FeRu (Pm-3m) by r²SCAN (remark: not the ground state; doubtful) → enthalpy of formation 0.07 eV atom⁻¹
rutile HfO2 by PBE → theoretical band-gap energy 3.98 eV [experimental value: HfO2 (monoclinic, P21/c): band gap 5.8 eV]
AlGa2BAs4 (P3m1, trigonal), -4.5% axial strain in the [1-100] direction by GFN1-xTB (tight binding) → cell volume per atom 20.2 Å^3/atom
TaBaO3 (P4/mmm, tetragonal), external pressure of 4 GPa by PBE → cell volume per atom 13.8 Å^3/atom